Simulation summary

C₆H₆Cl₆FeO₉Ru₂ [P1̄] (at 1.5 GPa) was studied in DD-RSH-CAM, where its largest atomic spin magnetic moment equals 3.659 Bohr magnetons. V₂Te [C2/m] was studied in PET-OMat-S (machine-learned potential), where its average volume per atom equals 17.8 A^3/atom. La3Ni2Sn7 [Cmmm] (-1.6% uniaxial strain along [010]) was studied in r2SCAN, where its longest La–neighbour distance in the first coordination sphere equals 3.639 Å and its mean transverse strain ε_trans equals 0.401 %. Within r2SCAN, CuSiNS [R3m] is found to have a crystal density of 2.932 g/cm3, an average distance from each atom to its closest neighbor of 1.750 Å, an a-axis lattice constant of 3.803 Å, a c-axis length of 18.68 Å and a mean first-shell distance ⟨R⟩ for the Si site of 1.558 Å. Within HSE06@PBE, La₂Y₃LuO₉ [P3m1] is found to have a computed electronic band gap of 5.78 eV. Within B1WC, Ca₂OS [I4̄2d] is found to have a computed electronic band gap of 4.10 eV. Within PET-OMat-S (machine-learned potential), Cs₄Au₂AsSb [Amm2] is found to have a GH of 4.21 GPa, a VRH-averaged elastic modulus E of 11.45 GPa, a Poisson's ratio νH in the Hill approximation of 0.359, a longitudinal sound speed in the polycrystalline material of 1.847 km/s, a transverse elastic wave velocity in the polycrystal of 0.865 km/s and a θD from elastic constants of 83.82 K. Within LDA, D019 WIr₃ (+2.25% shear strain between [11-20] and [1-100]) is found to have a computed electronic band gap of 0.00 eV. Mn₅AlSi₄ [P4/mmm] was studied in OFR2 (remark: doubtful), where its spin polarisation of the electronic states near the Fermi level equals -18.62 %. Within r2SCAN, wurtzite-stannite Ag₂HgSnSe₄ (-1% uniaxial strain along [001]) is found to have an E_strained − E_unstrained of 0.501 meV atom⁻¹ and a stress along the uniaxial loading direction (positive for tension) of -0.550 GPa. SrPbZn₂Cl₈ [I4̄] was studied in r2SCAN, where its median photon energy of the optical transitions equals 9.113 eV. KBa₂BiO₅ [Immm] (-1% biaxial strain in the (010) plane) was studied in SG4, where its E_strained − E_unstrained equals 2.199 meV atom⁻¹ and its average in-plane normal stress (+ tensile, − compressive) equals -1.728 GPa.